Relaxed structures from a DFT study of one Re atom on free-standing monolayer 1H-TaS2 with O in place of one S of the upper face

They can include metastable forms and reference structures, such as a clean host or a free molecule. Learned potentials proposed many of the starting structures, and made any amorphous part.

A slab (OReS31Ta16, net moment 2 μB), relaxed in rev-vdW-DF2:
49
Lattice="13.3021 0 0 -6.6511 11.52 0 0 0 17" pbc="T T F"
S -0.007 0.377 6.719
S -4.692 8.426 6.834
S 4.69 8.432 6.843
S 3.332 0.021 7.072
S 6.646 0.015 7.115
S 9.961 0.023 7.072
S -1.697 2.939 7.084
S 1.691 2.933 7.089
S 4.99 2.864 7.103
S 8.304 2.866 7.104
S -3.29 5.703 7.115
S 3.284 5.705 7.114
S 6.65 5.717 7.097
S -0.007 5.783 7.128
S -1.63 8.658 7.118
S 1.619 8.658 7.122
Ta 6.653 9.628 7.236
Ta 1.645 0.976 8.588
Ta 11.649 0.988 8.583
Ta 4.968 6.67 8.633
Ta 8.333 6.671 8.633
Ta -3.341 9.621 8.626
Ta 3.324 9.628 8.626
Ta 5.01 0.972 8.693
Ta 8.282 0.975 8.692
Ta 0.004 3.833 8.652
Ta 3.366 3.803 8.688
Ta 6.644 3.773 8.691
Ta 9.934 3.801 8.688
Ta -1.685 6.741 8.682
Ta 1.685 6.738 8.681
Ta -0.011 9.649 8.697
Re 6.652 9.886 9.585
O -0.009 0.298 9.676
S 10.056 0.002 10.204
S -1.647 2.853 10.209
S 1.642 2.852 10.208
S 3.317 5.741 10.237
S 9.978 5.739 10.236
S -0.007 5.761 10.221
S 6.65 5.755 10.206
S -4.908 8.545 10.238
S 4.906 8.547 10.226
S -1.692 8.663 10.232
S 1.679 8.662 10.227
S -3.412 11.519 10.207
S 6.646 0.009 10.278
S 4.982 2.868 10.281
S 8.312 2.868 10.279

A slab (OReS31Ta16, net moment 2 μB), relaxed in rev-vdW-DF2:
49
Lattice="13.3021 0 0 -6.6511 11.52 0 0 0 17" pbc="T T F"
S -4.785 8.501 6.729
S 4.824 8.615 6.77
S 9.925 0.011 6.937
S 13.228 0.015 6.881
S 8.262 2.835 6.917
S -1.671 2.921 6.933
S 1.61 2.912 6.934
S -3.277 5.717 6.903
S 6.583 5.702 6.887
S -1.657 8.659 6.943
S -3.4 11.518 6.944
S 6.575 0.019 6.993
S 4.94 2.835 6.984
S 0.017 5.8 6.957
S 3.323 5.754 6.974
S 1.614 8.676 6.978
Ta 6.755 9.369 7.974
Ta 8.292 6.593 8.418
Ta 1.644 0.987 8.495
Ta 8.263 0.98 8.532
Ta 11.57 1.026 8.489
Ta 3.303 3.825 8.533
Ta 6.657 3.82 8.507
Ta 9.895 3.822 8.482
Ta 0.005 3.878 8.503
Ta -1.672 6.747 8.501
Ta 1.672 6.756 8.533
Ta 5.021 6.78 8.471
Ta -3.291 9.593 8.512
Ta 3.315 9.622 8.497
Ta 4.887 0.938 8.559
Ta -0.061 9.631 8.553
O -0.231 0.471 9.705
S 5.238 8.904 9.938
S 11.597 2.946 10.048
S 9.975 5.727 10.031
S 6.617 5.753 10.036
S 8.38 8.413 10.011
S 6.594 0.019 10.11
S 9.976 0.023 10.068
S 1.623 2.876 10.088
S 4.956 2.874 10.087
S 8.283 2.874 10.096
S -0.003 5.787 10.075
S 3.373 5.806 10.061
S -1.702 8.631 10.109
S 1.685 8.692 10.086
Re -5.734 10.542 10.118
S -3.507 11.408 10.271

A slab (OReS31Ta16, net moment 2 μB), relaxed in rev-vdW-DF2:
49
Lattice="13.3021 0 0 -6.6511 11.52 0 0 0 17" pbc="T T F"
S 1.635 2.936 6.829
S -4.864 8.577 6.826
S 4.926 8.636 6.829
S -3.209 11.443 6.826
S 5.03 2.857 6.897
S 8.324 2.874 6.931
S 0.008 5.747 6.911
S 6.692 5.735 6.898
S 3.338 5.753 6.905
S -1.631 8.621 6.912
S 1.678 8.639 6.911
S 9.987 0.013 6.977
S 13.212 0.052 7.033
S 11.634 2.863 6.978
S -3.301 5.729 6.959
S 0.038 11.514 6.959
Ta 1.853 0.948 8.254
Ta 6.756 9.441 8.254
Ta 3.36 3.789 8.43
Ta 5.05 6.715 8.43
Ta 5.004 0.965 8.485
Ta 8.329 0.997 8.531
Ta 0.013 3.844 8.48
Ta 6.675 3.825 8.488
Ta 9.953 3.807 8.531
Ta -1.629 6.726 8.495
Ta 1.652 6.726 8.468
Ta 8.318 6.705 8.485
Ta -3.256 9.559 8.48
Ta 0.011 9.566 8.495
Ta 3.329 9.587 8.48
Ta 11.515 1.03 8.644
S 1.67 2.784 9.959
S 4.989 2.88 10.038
S 3.353 5.744 9.981
S 6.652 5.758 10.038
S 5.075 8.68 9.96
O 12.808 0.285 10.083
S 8.288 2.895 10.105
S -1.65 2.963 10.123
S 0.035 5.74 10.055
S -3.311 5.769 10.051
S -4.914 8.628 10.131
S -1.648 8.631 10.069
S 1.698 8.619 10.055
S -3.278 11.461 10.13
S -0.001 11.503 10.051
S 3.259 11.466 10.124
Re -5.588 10.906 10.174

A slab (OReS31Ta16, net moment 2 μB), relaxed in rev-vdW-DF2:
49
Lattice="13.3021 0 0 -6.6511 11.52 0 0 0 17" pbc="T T F"
S 13.093 0.124 5.995
Re -5.345 10.767 7.162
S 3.473 0.009 7.566
S 8.379 8.509 7.566
S 1.627 2.847 7.747
S -1.616 8.613 7.698
S 4.998 8.686 7.747
S 6.711 0.007 7.78
S 5.007 2.905 7.756
S 8.331 2.869 7.768
S 0.017 5.715 7.761
S 6.639 5.731 7.756
S 10 5.703 7.78
S 3.339 5.751 7.788
S 1.71 8.646 7.761
S 10.041 0.036 7.854
S 11.64 2.805 7.854
Ta 1.691 0.876 9.246
Ta -3.274 9.57 9.208
Ta 6.738 9.617 9.245
Ta 5.013 0.981 9.298
Ta 3.327 3.788 9.32
Ta 6.703 3.81 9.339
Ta -1.635 6.723 9.311
Ta 1.64 6.733 9.32
Ta 5.033 6.743 9.32
Ta 8.308 6.688 9.298
Ta 0.011 9.574 9.312
Ta 8.307 1.002 9.382
Ta 0.005 3.805 9.354
Ta 9.936 3.824 9.382
Ta 3.357 9.612 9.354
Ta 11.526 1.025 9.532
O 13.211 0.052 9.918
S -4.981 8.689 10.791
S -1.689 8.655 10.848
S -3.363 11.489 10.791
S 1.63 2.808 10.873
S 4.979 2.868 10.886
S 3.345 5.748 10.855
S -3.33 5.794 10.883
S 0.007 5.755 10.895
S 6.657 5.773 10.886
S 1.67 8.635 10.895
S 5.034 8.704 10.873
S -0.032 11.506 10.883
S -1.676 2.916 11.005
S 8.29 2.893 10.971
S 3.287 11.512 11.005

A slab (OReS31Ta16, net moment 2 μB), relaxed in rev-vdW-DF2:
49
Lattice="13.3021 0 0 -6.6511 11.52 0 0 0 17" pbc="T T F"
S 0.929 3.285 6.123
S 11.453 2.696 7.244
S 6.664 11.373 7.242
S 3.311 0.08 7.326
S 0.027 5.932 7.269
S 9.929 5.711 7.368
S 8.291 8.542 7.44
S -1.705 8.647 7.414
S 3.289 11.456 7.435
S 6.575 0.022 7.484
Ta 2.549 2.458 7.45
S 8.256 2.806 7.494
S 6.631 5.69 7.51
S 4.971 8.538 7.52
S 1.644 8.624 7.455
S 4.948 2.858 7.615
S 3.3 5.593 7.636
Ta -0.103 3.832 8.482
Re 1.586 0.529 8.944
Ta 11.758 0.828 8.884
Ta 9.99 3.796 8.939
Ta -1.709 6.657 8.896
Ta 8.325 6.637 9.016
Ta 1.652 6.725 9.007
Ta -3.383 9.622 8.959
Ta -0.044 9.616 9.002
Ta 3.296 9.58 9.034
Ta 6.671 9.606 9.004
Ta 4.916 0.842 9.124
Ta 8.292 0.86 9.054
Ta 6.692 3.808 9.129
Ta 5.032 6.639 9.119
Ta 3.699 3.962 9.553
S 1.635 2.764 9.781
O 6.56 11.397 9.997
S -1.511 2.808 10.324
S -0.011 5.57 10.353
S -3.267 5.691 10.533
S -1.715 8.562 10.492
S 8.313 8.581 10.545
S 3.431 11.515 10.55
S 8.422 2.813 10.59
S 1.611 8.615 10.573
S 5.019 8.654 10.589
S -3.473 11.428 10.638
S -0.028 11.454 10.636
S 6.722 5.737 10.668
S 3.264 5.927 10.798
S 5.16 2.71 10.877

A slab (OReS31Ta16, net moment 2 μB), relaxed in rev-vdW-DF2:
49
Lattice="13.3021 0 0 -6.6511 11.52 0 0 0 17" pbc="T T F"
S 0.064 0.25 6.305
S -4.854 8.474 6.539
S 3.494 0.105 6.637
S 11.614 2.912 6.691
S 1.768 3.002 6.695
S -1.606 8.657 6.745
S 6.772 0.046 6.827
S 5.114 2.923 6.833
S 9.929 5.746 6.802
S 0.027 5.817 6.767
S 8.339 2.841 6.901
S 3.398 5.831 6.933
S 1.683 8.615 6.865
S 3.371 11.398 6.852
S 6.582 5.828 6.971
S 5.09 8.699 7.489
Re 7.185 10.009 7.677
Ta 1.717 0.991 8.117
Ta 11.791 0.964 8.165
Ta -0.001 3.833 8.243
Ta -3.339 9.699 8.169
Ta -1.688 6.726 8.313
Ta 8.437 0.882 8.443
Ta 5.051 0.953 8.357
Ta 3.403 3.829 8.364
Ta 10.034 3.835 8.379
Ta 1.646 6.7 8.417
Ta 8.31 6.756 8.396
Ta -0.011 9.662 8.366
Ta 6.682 3.84 8.48
Ta 3.12 9.576 8.594
Ta 4.966 6.615 8.726
O 0.134 0.09 9.194
S 8.12 8.857 9.732
Ta 5.711 9.863 9.689
S 3.291 0.052 9.8
S -1.559 2.793 9.825
S 1.643 2.79 9.793
S -1.784 8.682 9.83
S -0.066 5.711 9.881
S -3.327 5.778 9.918
S 6.686 0.013 9.966
S 5.018 2.842 9.97
S 8.416 2.832 9.976
S 3.156 5.587 10.046
S 1.471 8.593 10.05
S 6.757 5.754 10.103
S 3.767 11.467 10.085
S 4.544 8.137 10.695

A slab (OReS31Ta16, net moment 2 μB), relaxed in rev-vdW-DF2:
49
Lattice="13.3021 0 0 -6.6511 11.52 0 0 0 17" pbc="T T F"
S 6.307 11.346 6.719
S 1.68 3.257 6.838
S -3.011 11.381 6.843
S 6.704 0.004 7.111
S 9.896 0.005 7.09
S 5.011 2.915 7.092
S 8.309 2.906 7.098
S 11.595 2.893 7.067
S -0.049 5.8 7.128
S 3.34 5.83 7.111
S 6.649 5.777 7.108
S 9.946 5.763 7.11
S -1.673 8.612 7.115
S 1.624 8.645 7.124
S 4.945 8.599 7.087
S 8.282 8.63 7.07
Ta 1.621 0.96 7.233
Ta 5.034 0.986 8.629
Ta 11.61 0.955 8.583
Ta -0.042 3.829 8.624
Ta 3.343 3.892 8.63
Ta -3.369 9.598 8.623
Ta 6.614 9.617 8.589
Ta 8.309 1.033 8.685
Ta 6.695 3.881 8.689
Ta 9.935 3.867 8.69
Ta -1.733 6.715 8.696
Ta 1.654 6.707 8.68
Ta 5.02 6.717 8.69
Ta 8.307 6.704 8.692
Ta -0.04 9.617 8.68
Ta 3.32 9.6 8.653
Re 1.397 0.832 9.582
O 6.375 11.386 9.677
S 6.656 0.017 10.234
S 9.994 0.007 10.202
S 11.659 2.823 10.207
S 4.978 2.895 10.205
S 1.686 3.011 10.227
S -0.024 5.745 10.219
S 3.323 5.781 10.238
S -1.707 8.663 10.231
S 1.642 8.657 10.224
S 4.99 8.683 10.212
S 8.257 8.72 10.207
S -3.22 11.507 10.219
S 8.31 2.897 10.281
S 6.644 5.78 10.275
S 9.953 5.765 10.28

A slab (OReS31Ta16, net moment 2 μB), relaxed in rev-vdW-DF2:
49
Lattice="13.3021 0 0 -6.6511 11.52 0 0 0 17" pbc="T T F"
S -6.322 11.331 6.715
S 2.992 11.369 6.849
S -1.698 3.241 6.851
S 3.389 0.002 7.083
S 1.692 2.873 7.066
S 4.97 2.895 7.103
S 8.265 2.909 7.089
S -3.359 5.822 7.109
S 0.028 5.79 7.123
S 3.341 5.751 7.101
S 6.628 5.768 7.102
S -1.65 8.632 7.119
S 1.651 8.6 7.123
S 5.009 8.619 7.065
S 8.344 8.584 7.084
S -0.071 11.517 7.109
Ta 11.664 0.943 7.234
Ta 1.673 0.924 8.586
Ta 8.246 0.983 8.628
Ta 0.041 3.815 8.622
Ta 9.922 3.887 8.628
Ta -3.333 9.605 8.648
Ta 3.367 9.578 8.621
Ta 6.686 9.609 8.586
Ta 4.979 1.018 8.686
Ta 3.336 3.868 8.69
Ta 6.588 3.877 8.689
Ta -1.66 6.701 8.679
Ta 1.719 6.687 8.693
Ta 4.97 6.697 8.69
Ta 8.258 6.698 8.686
Ta 0.017 9.607 8.679
Re 11.882 0.816 9.585
O -6.397 11.373 9.685
S 3.291 0 10.207
S 6.629 0.007 10.234
S 1.626 2.807 10.208
S 8.3 2.888 10.208
S -1.704 3 10.21
S 0.003 5.737 10.219
S 9.96 5.776 10.234
S -1.669 8.643 10.223
S 1.684 8.649 10.218
S -5.006 8.67 10.206
S 5.032 8.71 10.208
S 3.197 11.494 10.212
S 4.968 2.887 10.276
S 3.335 5.755 10.285
S 6.634 5.774 10.277

A slab (OReS31Ta16, net moment 2 μB), relaxed in rev-vdW-DF2:
49
Lattice="13.3021 0 0 -6.6511 11.52 0 0 0 17" pbc="T T F"
Ta 10.509 1.419 6.586
S 2.817 10.938 6.624
S 13.123 0.115 6.921
S 8.509 2.812 6.927
S -3.264 5.761 7.147
S 6.689 5.759 7.13
S 5.019 8.612 7.108
S 8.284 8.66 7.131
S -0.098 11.498 7.105
S 3.272 0.053 7.165
S 5.007 2.877 7.175
S -1.341 3.155 7.184
S 3.352 5.743 7.194
S 1.587 8.468 7.216
S -1.674 8.619 7.215
S 1.744 2.919 7.25
S 0.067 5.782 7.297
Ta 8.354 0.858 8.556
Ta 3.321 9.565 8.631
Ta 6.598 9.751 8.633
Ta 5.002 0.944 8.731
Ta 1.544 0.95 8.722
Re 11.819 1.123 8.702
Ta 6.706 3.831 8.669
Ta 10.07 3.836 8.701
Ta 5.011 6.683 8.717
Ta 8.355 6.705 8.689
Ta -3.38 9.643 8.705
Ta 0.02 9.625 8.732
Ta 3.396 3.884 8.799
Ta -1.666 6.691 8.795
Ta 0.135 3.88 8.894
Ta 1.764 6.666 8.855
O -6.606 11.501 9.678
S 10.144 0.031 10.064
S 8.402 2.773 10.13
S 6.716 5.73 10.249
S 5.042 8.709 10.211
S 8.243 8.676 10.221
S 3.28 0.027 10.275
S 6.73 0.024 10.25
S -1.623 2.873 10.342
S 5.104 2.868 10.285
S 9.964 5.728 10.302
S -1.676 8.679 10.28
S 1.711 8.683 10.297
S 1.765 2.795 10.371
S 0.021 5.812 10.414
S 3.447 5.767 10.392

A slab (OReS31Ta16, net moment 2 μB), relaxed in rev-vdW-DF2:
49
Lattice="13.3021 0 0 -6.6511 11.52 0 0 0 17" pbc="T T F"
S 6.403 11.403 6.735
S 1.677 3.182 6.852
S -3.082 11.415 6.867
S 6.672 0.02 7.002
S 9.921 0.017 6.981
S 4.993 2.907 7.031
S 8.307 2.91 6.996
S 11.608 2.886 6.996
S -0.035 5.791 7
S 3.336 5.795 7.005
S 6.649 5.773 7.009
S 9.938 5.758 6.985
S -1.672 8.628 6.988
S 1.628 8.65 7
S 4.96 8.616 6.973
S 8.284 8.644 6.998
Re 1.639 0.975 7.31
Ta 11.62 0.939 8.517
Ta 3.324 9.607 8.534
Ta 6.6 9.629 8.513
Ta 5.029 0.982 8.581
Ta 8.303 1.024 8.569
Ta -0.042 3.86 8.553
Ta 3.334 3.885 8.582
Ta 6.698 3.876 8.596
Ta 9.936 3.873 8.583
Ta -1.735 6.71 8.554
Ta 1.657 6.709 8.557
Ta 5.006 6.723 8.57
Ta 8.315 6.698 8.583
Ta -3.337 9.579 8.555
Ta -0.043 9.625 8.557
Ta 1.415 0.846 9.671
O 6.377 11.385 9.68
S 6.675 0.009 10.135
S 9.979 0.007 10.098
S 11.655 2.826 10.122
S 4.976 2.897 10.143
S -0.039 5.784 10.105
S 3.327 5.804 10.134
S -1.68 8.629 10.117
S 1.643 8.659 10.097
S 4.981 8.674 10.104
S 8.252 8.72 10.118
S 8.319 2.893 10.172
S 6.642 5.79 10.16
S 9.961 5.771 10.168
S 1.643 3.116 10.265
S -3.152 11.425 10.254

A slab (OReS31Ta16, net moment 2 μB), relaxed in rev-vdW-DF2:
49
Lattice="13.3021 0 0 -6.6511 11.52 0 0 0 17" pbc="T T F"
S -3.975 11.137 6.317
S 6.088 11.43 6.368
S 1.865 2.743 6.699
S 11.525 2.968 6.81
S -0.036 5.71 6.848
S 8.162 8.478 6.832
S 9.652 0.01 6.9
S 4.82 8.545 6.889
S -1.7 8.678 6.903
S 1.497 8.65 6.934
S 3.339 5.707 7.004
S 9.921 5.75 6.957
S 8.189 2.909 7.129
S 6.598 5.733 7.129
S 6.154 0.19 7.503
S 5.05 2.999 7.521
Ta 3.585 1.151 7.8
Re 1.037 0.68 7.856
Ta 11.514 0.949 8.246
Ta 0.084 3.7 8.278
Ta -3.465 9.614 8.274
Ta 6.541 9.687 8.258
Ta 9.941 3.843 8.537
Ta -1.693 6.686 8.452
Ta 1.585 6.658 8.457
Ta 3.19 9.613 8.464
Ta 8.33 6.738 8.575
Ta 4.912 6.782 8.594
Ta -0.013 9.56 8.609
Ta 8.286 1.001 8.684
Ta 3.208 4.025 8.733
Ta 6.808 3.983 8.884
O 6.4 11.462 9.196
S 1.808 2.188 9.592
Ta 5.599 1.319 9.743
S -1.527 2.79 9.894
S -0.02 5.583 9.946
S 8.201 8.818 9.935
S -2.97 11.452 9.917
S 10.083 0.001 10.022
S -1.792 8.631 9.998
S 4.968 8.802 9.99
S -3.262 5.781 10.096
S 1.628 8.546 10.077
S 3.213 5.894 10.192
S 6.651 6.02 10.239
S 8.462 2.889 10.315
S 0.382 11.235 10.575
S 4.994 3.36 10.683

A slab (OReS31Ta16, net moment 2 μB), relaxed in rev-vdW-DF2:
49
Lattice="13.3021 0 0 -6.6511 11.52 0 0 0 17" pbc="T T F"
S 6.655 10.793 6.233
S -4.814 8.586 7.312
S 4.832 8.578 7.315
S -1.573 2.877 7.425
S 1.589 2.876 7.429
Re 0.008 1.101 7.451
S -3.295 5.714 7.509
S 3.306 5.712 7.5
S 6.661 5.728 7.473
S 0.011 5.754 7.522
S -1.605 8.643 7.513
S 1.619 8.641 7.503
S 6.658 0.034 7.641
S 3.355 0.055 7.596
S 9.966 0.051 7.595
S 4.983 2.872 7.557
S 8.329 2.88 7.571
Ta 6.66 9.563 8.554
Ta 4.991 6.728 8.992
Ta 8.318 6.741 8.993
Ta -3.281 9.586 9.033
Ta 3.3 9.584 9.028
Ta 3.358 3.836 9.123
Ta 6.642 3.844 9.105
Ta 9.978 3.824 9.121
Ta 0.004 3.878 9.108
Ta -1.649 6.706 9.077
Ta 1.676 6.711 9.074
Ta 0.022 9.583 9.131
Ta 4.997 1.032 9.202
Ta 8.325 1.026 9.203
Ta 1.848 1.145 9.266
Ta 11.472 1.145 9.264
O 6.664 11.483 9.286
S 5.133 8.775 10.398
S 8.184 8.785 10.404
S 3.378 5.808 10.622
S 6.66 5.845 10.581
S 9.936 5.808 10.613
S -1.683 8.64 10.647
S 4.997 2.961 10.729
S 8.316 2.967 10.715
S 0.012 5.787 10.657
S 1.703 8.634 10.652
S -3.325 11.424 10.732
S 3.346 11.419 10.728
S 0.008 11.519 10.723
S -1.639 2.963 10.767
S 1.658 2.969 10.76

A slab (OReS31Ta16, net moment 2 μB), relaxed in rev-vdW-DF2:
49
Lattice="13.3021 0 0 -6.6511 11.52 0 0 0 17" pbc="T T F"
S -3.085 11.402 6.73
S 1.622 3.022 6.769
S 13.272 0.045 6.883
S -1.679 2.907 6.937
S 8.346 2.936 6.917
S 5.024 2.955 6.886
S -1.655 8.614 6.941
S -5.004 8.693 6.942
S 4.953 8.658 6.933
S 0.081 11.489 6.902
S 3.306 11.495 6.934
S -0.035 5.773 6.978
S 3.349 5.753 6.972
S 6.685 5.812 6.984
S 9.941 5.804 6.992
S 1.657 8.594 6.955
Ta 1.934 0.974 7.976
Ta 5.107 1.031 8.418
Ta 8.307 1.028 8.482
Ta 11.568 0.976 8.491
Ta -0.004 3.826 8.496
Ta 3.31 3.771 8.47
Ta 6.69 3.833 8.506
Ta 9.954 3.863 8.531
Ta 1.658 6.683 8.531
Ta 5.009 6.735 8.532
Ta -3.282 9.56 8.511
Ta -0.007 9.583 8.499
Ta 3.315 9.564 8.502
Ta 6.639 9.589 8.493
Ta -1.701 6.745 8.552
Ta 8.302 6.808 8.558
O 6.147 11.473 9.708
S 1.581 2.524 9.937
S 3.574 0.042 10.012
S 6.698 0.006 10.031
S 4.997 2.901 10.036
S 3.265 11.511 10.048
S 8.324 2.899 10.095
S 11.639 2.858 10.068
S -0.014 5.704 10.084
S 3.33 5.684 10.061
S 6.659 5.779 10.086
S 9.952 5.788 10.11
S 1.658 8.617 10.075
S -1.654 8.666 10.108
S 4.992 8.664 10.087
Re -5.327 11.199 10.118
S -4.96 8.837 10.27

A slab (OReS31Ta16, net moment 2 μB), relaxed in rev-vdW-DF2:
49
Lattice="13.3021 0 0 -6.6511 11.52 0 0 0 17" pbc="T T F"
S -6.156 11.483 6.647
S 5.035 8.643 6.833
Re 4.954 10.98 6.778
S 9.463 0.038 6.92
S -4.927 8.578 7.011
S 1.619 8.604 7.04
S 1.673 2.906 7.116
S 4.985 2.897 7.116
S 0.008 5.699 7.128
S 3.332 5.743 7.119
S 9.968 5.684 7.134
S 6.647 5.762 7.145
S -1.647 8.587 7.106
S -3.21 11.513 7.093
S -0.12 11.504 7.133
S 11.613 2.656 7.199
S 8.284 2.941 7.161
Ta 3.3 9.547 8.548
Ta 6.765 9.634 8.469
Ta 1.75 0.925 8.596
Ta -3.327 9.566 8.64
Ta 4.973 1.029 8.727
Ta 8.134 1.029 8.702
Ta -0.037 3.775 8.691
Ta 3.358 3.813 8.703
Ta 6.583 3.837 8.729
Ta 10.007 3.795 8.728
Ta -1.677 6.671 8.674
Ta 1.69 6.732 8.654
Ta 8.317 6.746 8.675
Ta 4.974 6.791 8.653
Ta 0 9.573 8.671
Ta 11.744 0.851 8.942
O 0.104 0.032 9.516
S 5.045 8.798 10.102
S 3.241 11.507 10.145
S 1.643 2.833 10.223
S 0.033 5.74 10.218
S 3.344 5.796 10.223
S 6.622 5.828 10.23
S -1.673 8.607 10.219
S 1.68 8.666 10.21
S 8.268 8.717 10.191
S -3.358 11.487 10.226
S 4.963 2.911 10.325
S 8.3 2.916 10.293
S 9.954 5.75 10.252
S -0.056 11.468 10.275
S -1.649 2.885 10.353

A slab (OReS31Ta16, net moment 2 μB), relaxed in rev-vdW-DF2:
49
Lattice="13.3021 0 0 -6.6511 11.52 0 0 0 17" pbc="T T F"
S 0.009 0.276 6.74
S -4.743 8.484 6.872
S 4.765 8.481 6.866
S 3.339 0.029 6.999
S 6.663 0.039 6.989
S 9.985 0.03 6.996
S -1.674 2.923 6.984
S 1.7 2.921 6.98
S 5.009 2.877 7.009
S 8.315 2.875 7.003
S -3.302 5.736 7.006
S 3.328 5.737 7.007
S 6.662 5.745 7.028
S 0.006 5.789 7.002
S -1.626 8.658 6.996
S 1.648 8.657 7.003
Re 6.659 9.616 7.316
Ta 1.647 0.988 8.517
Ta 11.677 0.991 8.52
Ta 0.02 3.842 8.538
Ta 5.034 0.976 8.587
Ta 8.297 0.977 8.586
Ta 3.37 3.826 8.574
Ta 6.668 3.79 8.598
Ta 9.947 3.822 8.573
Ta -1.673 6.743 8.561
Ta 1.7 6.734 8.56
Ta 4.989 6.686 8.583
Ta 8.342 6.677 8.584
Ta -3.285 9.629 8.558
Ta 3.312 9.636 8.557
Ta 0.007 9.674 8.559
O 0.012 0.31 9.682
Ta 6.661 9.876 9.675
S 3.259 0.019 10.125
S 10.063 0.019 10.127
S -1.637 2.877 10.102
S 1.661 2.876 10.105
S -3.291 5.739 10.139
S 3.318 5.742 10.137
S 0.006 5.773 10.102
S 6.663 5.766 10.149
S -1.631 8.664 10.118
S 1.654 8.664 10.11
S 6.663 0.014 10.172
S 4.99 2.876 10.167
S 8.334 2.873 10.172
S -4.786 8.542 10.258
S 4.806 8.545 10.26

A slab (OReS31Ta16, net moment 2 μB), relaxed in rev-vdW-DF2:
49
Lattice="13.3021 0 0 -6.6511 11.52 0 0 0 17" pbc="T T F"
S -3.344 10.676 6.119
S 13.174 0.075 7.238
S 8.055 8.561 7.239
S 1.723 2.817 7.322
S -1.504 8.568 7.268
Ta 3.401 0.97 7.449
S 11.539 2.904 7.438
S -0.021 5.71 7.414
S 9.903 5.737 7.371
S 4.905 8.635 7.437
S 9.878 0.029 7.512
S 8.238 2.884 7.51
S 3.303 5.675 7.485
S 6.555 5.734 7.497
S 1.637 8.619 7.45
S 6.48 0.051 7.636
S 4.943 2.846 7.622
Ta -3.388 9.499 8.48
Re 1.243 1.095 8.937
Ta -1.744 6.701 8.897
Ta 8.278 6.751 8.939
Ta 6.595 9.759 8.882
Ta 11.648 0.968 9.001
Ta -0.006 3.768 8.957
Ta 9.902 3.88 9.013
Ta 1.649 6.662 9.002
Ta 0.003 9.574 9.005
Ta 3.283 9.582 9.032
Ta 8.257 1.014 9.114
Ta 3.182 3.827 9.124
Ta 6.642 3.873 9.131
Ta 4.893 6.741 9.054
Ta 5.279 1.208 9.563
S 3.204 0.026 9.775
O 6.49 11.493 9.995
S -4.981 8.801 10.327
S -1.835 8.72 10.353
S 11.583 2.9 10.542
S -0.099 5.742 10.492
S -3.362 5.837 10.531
S 5.027 8.731 10.546
S 10.002 0.012 10.588
S 1.503 2.784 10.637
S 3.25 5.759 10.635
S 6.643 5.874 10.589
S 1.613 8.596 10.576
S 8.328 2.935 10.665
S 0.11 11.372 10.804
S 4.917 3.102 10.881

A slab (OS31Ta16), relaxed in rev-vdW-DF2:
48
Lattice="13.3021 0 0 -6.6511 11.52 0 0 0 17" pbc="T T F"
S 0.016 0.003 6.814
S 6.665 0.011 7.03
S 1.707 2.882 7.001
S 11.626 2.884 7.019
S -3.322 5.755 7.02
S 0.009 5.767 7.036
S 3.353 5.752 7.01
S -1.645 8.65 7.009
S 5.026 8.63 7.004
S 8.304 8.642 7.021
S 1.668 8.653 7.021
S 3.332 0.026 7.05
S 9.99 0.027 7.051
S 4.996 2.886 7.053
S 8.329 2.89 7.052
S 6.666 5.768 7.074
Ta 11.767 0.941 8.548
Ta 1.561 0.959 8.55
Ta 6.648 9.708 8.539
Ta 5.022 0.969 8.614
Ta 8.302 0.975 8.615
Ta 0.033 3.799 8.56
Ta 6.662 3.826 8.631
Ta 3.329 3.863 8.606
Ta 9.991 3.859 8.608
Ta -1.678 6.734 8.582
Ta 1.719 6.718 8.579
Ta 4.962 6.736 8.607
Ta 8.36 6.736 8.609
Ta -3.315 9.585 8.575
Ta 0.004 9.612 8.586
Ta 3.369 9.576 8.568
O -6.621 11.496 9.551
S 3.268 0.009 10.117
S 10.055 0.009 10.111
S -1.631 2.839 10.132
S 1.666 2.84 10.148
S 0.012 5.753 10.111
S -5.02 8.701 10.133
S 1.68 8.653 10.134
S 5.049 8.688 10.143
S 4.977 2.881 10.182
S 8.347 2.884 10.186
S -3.302 5.766 10.181
S 3.332 5.764 10.186
S 6.665 5.787 10.158
S -1.652 8.65 10.152
S 0.014 11.507 10.182
